First-principles data

At the r2SCAN meta-GGA level, a substitutional Ag atom in iridium in Fm-3m shows a Bader charge of Ag of 0.20 e, a magnetic moment of Ag of 0.0 μB, a relaxation volume of 2.2 Å³ and a shortest Ag-Ir distance of 2.75 Å.
According to vdW-DF2, benzotriazole adsorbed on Mo(110), with half a layer of O in threefold hollows (2×1) (coverage 0.89 per nm², intact) has a shortest bond from adsorbate N to surface Mo of 2.19 Å.